Simulation summary

Task: estimate the r2SCAN+rVV10 result for a surface Si atom (bonded to 3 N, and to C of the adsorbate; 0.1 Å below the adsorbate-free surface's top heavy atom) beside reacted C2H6 (split into C2H5 (on Si) and H (on N)) on bare β-Si3N4(0001) (coverage 0.67 per nm²) (remark: the surface is metastable, as it has a lower form; other products may be lower).
Answer: minimum Si–N bond length 1.63 Å, largest bond length d(Si–N) 1.89 Å and Si–C bond length to the adsorbate 1.87 Å